Simulation summary

ilmenite-type MnNiO$_{3}$ (R$\bar{3}$), biaxially strained by -2.4% in the (11$\bar{2}$0) plane / DFT (PBEsol) / cell length a 4.777 angstrom / unit-cell edge length c 13.03 angstrom / calculated density 6.123 g/cm3 / average nearest-neighbor distance 1.858 angstrom / shortest Mn nearest-neighbour distance 1.839 angstrom / maximum distance from Mn to its first-shell neighbors 1.940 angstrom [experiment: unstrained MnNiO3 (ilmenite, R-3): a = 4.905 Å (298 K)]
LaLuMgO$_{4}$ (I4mm) / r2SCAN meta-GGA / average electron effective mass 0.55 m0
Hf$_{3}$Se$_{8}$Zr (P$\bar{4}$2m) / DFT (PBEsol) / softest optical mode frequency at q = 0 (negative if unstable) -27.11 1/cm
L10 PtZn (P4/mmm), +1% biaxial strain in the (001) plane / PET-OMat-S (machine-learned potential) / softest optical mode frequency at q = 0 (negative if unstable) 152.2 1/cm